First-principles data

compound; system; functional; length of the shortest rhodium–rhodium bond [angstrom]; longest Rh–Rh bond length [angstrom]; Rh–O bond length to the adsorbate [angstrom]
bare Rh(111); "surface Rh atom (bonded to 9 Rh, and to O of the adsorbate; 0.1 Å above the adsorbate-free surface's top heavy atom; one of 2 alike) beside intact adsorbed acetylacetone (enol), coverage 1.01 per nm²"; r²SCAN+rVV10; 2.65; 2.75; 2.33